Compound, Space group, System, Theory, Remark, Result, experiment
Sc2HfO5, C2/c, -, HLE16, -, mean electronic relative permittivity 4.378; long-wavelength refractive index (mean over directions) 2.092, -
Ag2CdZn3AlGaS8, P1, -, DFT-r2SCAN, -, mean electronic relative permittivity 5.530; long-wavelength refractive index (mean over directions) 2.352, -
Tl2HSBr, P4mm, -, DFT-PBEsol, doubtful, mean electronic relative permittivity 7.030; long-wavelength refractive index (mean over directions) 2.651, -
CsRbAuSb, P21/m, on the lattice of CsRbAgSb, DFT-PBEsol, doubtful, mean electronic relative permittivity 7.536; long-wavelength refractive index (mean over directions) 2.745, -
RbPbSbCl6, P312, at 1 GPa, BLYP, -, mean electronic relative permittivity 3.385; long-wavelength refractive index (mean over directions) 1.840; birefringence (extraordinary less ordinary index) -0.168, -
CuMg2AlTe4, I-42m, -, DFT-PBEsol, -, mean electronic relative permittivity 7.571; long-wavelength refractive index (mean over directions) 2.752, -
LaSF, P63/mmc, -, DFT-r2SCAN, -, mean electronic relative permittivity 5.210; long-wavelength refractive index (mean over directions) 2.283; birefringence (extraordinary less ordinary index) 0.050, "LaSF (tetragonal, PbFCl type, P4/nmm): refractive index 2.06 (least principal value, immersion)"
Zn2AlBiO6, R3, -, DFT-r2SCAN, doubtful, mean electronic relative permittivity 5.066; long-wavelength refractive index (mean over directions) 2.251, -
Si2SeS2, Cc, -, DFT-PBEsol, -, mean electronic relative permittivity 5.826; long-wavelength refractive index (mean over directions) 2.414, -
Ag3SeF, R3, -, DFT-PBEsol, doubtful, mean electronic relative permittivity 9.736; long-wavelength refractive index (mean over directions) 3.120, -
SrSnPbTe3, Imm2, on the lattice of CaSnPbTe3, DFT-PBEsol, doubtful, mean electronic relative permittivity 20.32; long-wavelength refractive index (mean over directions) 4.508, -
NaYBi2O6, R3, on the lattice of NaScBi2O6, DFT-PBEsol, doubtful, mean electronic relative permittivity 6.869; long-wavelength refractive index (mean over directions) 2.621, -
Cs4Li4Te3S, I4mm, -, r²SCAN+D3(BJ), -, mean electronic relative permittivity 4.168; long-wavelength refractive index (mean over directions) 2.042; birefringence (extraordinary less ordinary index) -0.079, -
AgAlTe2, P42/m, -, DFT-PBEsol, -, mean electronic relative permittivity 6.687; long-wavelength refractive index (mean over directions) 2.586; birefringence (extraordinary less ordinary index) 0.195, -
Zn2OS, Pmmn, -, DFT (LDA), -, mean electronic relative permittivity 7.788; long-wavelength refractive index (mean over directions) 2.791, -
BaSrTlTaO6, F-43m, -, DFT (LDA), -, mean electronic relative permittivity 5.135; long-wavelength refractive index (mean over directions) 2.266; birefringence (extraordinary less ordinary index) 0.000, -